r2SCAN with HSE06 band edges run on MgHf2O5 (Cmcm), Al on Mg's site (remark: further charges may be stable) finished: unpaired electron count at charge +1 = 0.00, unpaired electron count at charge 0 = 1, unpaired electron count at charge -2 = 1
r2SCAN+rVV10 with HSE06 band edges run on Ra2SrSe3 (P-3m1, No. 164), La at the Ra position (remark: further charges may be stable) finished: unpaired electron count at charge +1 = 0.00, unpaired electron count at charge 0 = 1